First-principles data

Ti2Ni2GeSi in P21/m, #11 by PBE => formation energy per atom -0.76 eV/atom
TaIrSi in Pnma, #62 by rev-vdW-DF2 (remark: doubtful: it includes the strain energy of another functional's geometry) => formation energy per atom -0.78 eV/atom
ThCr2Si2-type BaFe2As2 by PBE (remark: doubtful: it includes the strain energy of another functional's geometry) => formation energy per atom -0.52 eV/atom
LuLaB8 in Pmc21, #26 by LDA (remark: doubtful: it includes the strain energy of another functional's geometry) => formation energy per atom -0.56 eV/atom
K3AuO in Pm-3m by PBEsol => formation energy per atom -0.69 eV/atom
HfZr3 in P-6m2, #187 by RPBE (remark: doubtful: it includes the strain energy of another functional's geometry) => formation energy per atom 0.03 eV/atom
AlInGa6As8 in I-42m by PW91 (remark: doubtful: it includes the strain energy of another functional's geometry) => formation energy per atom -0.33 eV/atom
PtCu2 in I4/mmm, #139 by rev-vdW-DF2 (remark: doubtful: it includes the strain energy of another functional's geometry) => formation energy per atom -0.10 eV/atom
GaSc3B2N6 in Cm, #8 by PET-OMAD-S (machine-learned potential) => formation energy per atom -1.05 eV/atom
FeCoNi4B6 in Cm by PBE => formation energy per atom -0.29 eV/atom
alpha-TiNI by PBE+D3(BJ) => formation energy per atom -1.35 eV/atom
Pd2GeSi in Pmc21, #26 by WC (remark: doubtful: it includes the strain energy of another functional's geometry) => formation energy per atom -0.54 eV/atom